Calculated properties

1. Al(C2H5)F* → Al(C2H5)* + F* on Al/Rh-terminated RhAl(110): optB88-vdW//rev-vdW-DF2 (remark: the same calculation in rev-vdW-DF2 missed its lab check) energy barrier for the surface reaction from the adsorbed initial state 0.76 eV
2. Os2Al3 (space group No. 139), interstitial oxygen: r2SCAN relaxation volume V_rel calculated with a supercell of 245 lattice sites 10.6 Å3, minimum interatomic distance between the defect atom and Al 1.73 Å, QTAIM charge of the O defect atom -1.73 e
3. gaseous SrCl2⁺, doublet, cation of: strontium dichloride: ωB97X-D3(BJ) Sr partial atomic charge (Hirshfeld) 1.22 e, per-atom Cl Hirshfeld charge -0.11 e, Sr Hirshfeld spin population 0.01, Hirshfeld ρs per Cl atom 0.50
4. Cl-passivated Si(001)-(2×1) with rebonded SB step edges, reaction SiH4(g) + Cl* → H* + SiH3Cl(g) (exchange with a surface group; the two bonds swap partners) at a surface Si atom that is rebonded to a step, 4.73 nm² slab cell: transition-state theory on HSE06-D3(BJ)//r²SCAN+rVV10 (remark: not checked against measurements) decadic logarithm of the rate per available site in 1/s, from the gas phase over the barrier, at 1 Torr and 400 °C -7.2, decadic logarithm of the rate per available site in 1/s, from the gas phase over the barrier, at 1 Torr and 600 °C -4.7, decadic logarithm of the rate per available site in 1/s, from the gas phase over the barrier, at 1 Torr and 800 °C -3.2, decadic logarithm of the rate per available site in 1/s, from the gas phase over the barrier, at 1 Torr and 1000 °C -2.1, log10 of the surface reaction rate constant in s⁻¹, starting from the adsorbed state, at 400 °C 0.0, log10 of the surface reaction rate constant in s⁻¹, starting from the adsorbed state, at 600 °C 2.7
5. amorphous phase of In-Ga-Zn-O with 2:2:1 cation stoichiometry, In atom (bonded to 5 O; 2.83 Å from the defect) at interstitial H (charge +1; as a hydroxyl; nearest metals Ga at 2.2 Å, Ga at 2.5 Å, Ga at 2.7 Å, In at 2.8 Å and Ga at 3.3 Å): r2SCAN (remark: not checked against measurements; a learned potential made the glass; without the cell's charged background, about 0.2 eV higher per unit of positive charge; with the core hole its sign may differ) initial-state In 1s binding energy relative to the average for indium in the defect-free film -0.21 eV, defect-induced initial-state shift in the In 1s binding energy of the same atom 0.18 eV
6. gas-phase reaction GeHI3 → GeHI2 + I: ωB97M-V//PBE0-D3(BJ) bond-breaking enthalpy at 298 K 229.7 kJ/mol, reaction free energy at 298 K and 1 bar 186 kJ/mol, reaction free energy at 500 K and 1 bar 155 kJ/mol, reaction free energy at 700 K and 1 bar 124 kJ/mol
7. β-Ga2O3, phosphorus atom occupying an oxygen lattice site, charge +2, spin 1/2, on the O site with 3 Ga at a mean 1.91 Å, about C1 symmetry, nucleus: Ga with 3 O at 1.80 to 1.85 Å and 1 P at 2.24 Å, 2.24 Å from the atom with the most spin: r²SCAN on HSE06 geometries (remark: this charge is never the stable one) nuclear quadrupole coupling constant (NQCC) of gallium-69 16.0 MHz, spin density integrated over the atom's Voronoi cell 0.007 electrons
8. a free-standing (011) film of 8 cation layers cut from polar orthorhombic (Pca21) Hf0.5Zr0.5O2, polar axis c, Hf and Zr in alternate planes, with 2 H2O taken up on each face per 37 Å² cell: r²SCAN+rVV10 (remark: not checked against measurements; it may have no barrier to the lower form; only metastable) cation interlayer distance d_7,8, counted from the positive polar face 1.628 Å
9. pair of neutral La and Hg atoms in vacuum, putative electronic ground state: scalar-relativistic r²SCAN energy of the highest occupied orbital at an internuclear distance of 2.6 Å -3.34 eV, energy of the highest occupied orbital at an internuclear distance of 2.8 Å -3.37 eV, energy of the highest occupied orbital at an internuclear distance of 3 Å -3.40 eV
10. reaction RhS2(g) + e⁻ → RhS⁻(g) + S(g): ωB97M-V//ωB97X-D3(BJ) (remark: not checked against measurements; a ground state's spin is unsure; a species has a lower, rearranged form) thermochemical reaction threshold ΔE(0 K) 1.25 eV
11. organosilicate glass (SiCOH) with one methyl group to three Si (modelled as Si30C10O55H30), reaction Si-CH3 + H2 → Si-H + CH4 of one molecule with one Si-CH3 bond, at one 1.84 Å bond picked as typical, with the attacked Si bonded to 3 O and 1 C, and the leaving C to 3 H and 1 Si at angles of 111°, 111° and 111° to the bond: r²SCAN on r²SCAN+rVV10 geometries (remark: not checked against measurements; the glass is a bond-switching model) E(pre-reaction complex) − E(empty glass) − E(free molecule) 0.03 eV
12. gas-phase ligand exchange between CoCl2 and AlH3 to form CoHCl and AlH2Cl: collision-limit rate theory on r²SCAN-D4//ωB97X-D3(BJ) (remark: not checked against measurements; no saddle was found, and the real rate may be far lower; the pair may be trapped as a complex) log10 k∞ at 100 °C (upper limit, k∞ in cm³ molecule⁻¹ s⁻¹) -9.4, log10 k∞ at 200 °C (upper limit, k∞ in cm³ molecule⁻¹ s⁻¹) -9.3, log10 k∞ at 300 °C (upper limit, k∞ in cm³ molecule⁻¹ s⁻¹) -9.3, log10 k∞ at 400 °C (upper limit, k∞ in cm³ molecule⁻¹ s⁻¹) -9.3
13. pair of neutral Ar and Fe atoms in vacuum, lowest potential curve found, separated-atom asymptote set to zero: scalar-relativistic MP2 (remark: not checked against measurements; less sure, as one determinant describes the pair poorly) interatomic potential energy U(r) at r = 1.5 Å 8.806 eV, interatomic potential energy U(r) at r = 2.2 Å 1.144 eV
14. amorphous SiO2 with 4.1 OH per nm², N atom (bonded to 2 C and Zr, and to Si of the surface) of intact adsorbed Zr(NMe2)4, coverage 0.69 per nm²: HSE06 ΔSCF on r²SCAN+rVV10 geometries (remark: not checked against measurements; one small patch, and a learned potential made the glass; the surface is metastable, as it has a lower form; at best metastable, as a reacted form is lower) N 1s CLS (reference: N coordinated to 2 C and 1 Zr in a free Zr(NMe2)4 molecule) 0.95 eV
15. 3C-SiC (space group F-43m), vacancy of Si next to interstitial H, 3C polytype, charge 0, spin 3/2, about C3v symmetry, nucleus: C with 4 Si at 1.88 to 1.89 Å, 2.91 Å from the atom with the most spin, mean of 6 alike: r²SCAN on HSE06 geometries (remark: a state with opposed spins is lower; not HSE06's ground state) spin density integrated over the atom's Voronoi cell 0.044 electrons
16. S substituting for Ti at the coincidence interface of C54 TiSi2(001) with Si-terminated 3C-SiC(111), substituting on the most compressed Ti site, one solute atom per 0.59 nm², matched at 3:7 surface cells, rotated by 10.7°, SiC strained by 1.6% and 1%, with a the shortest axis and c the longest: r2SCAN (remark: not checked against measurements; an idealized interface, with no sites tried inside the SiC; the solute relaxes over 1 Å off that site) ΔE_seg from a substitutional site in bulk TiSi2 (negative = attractive) -0.71 eV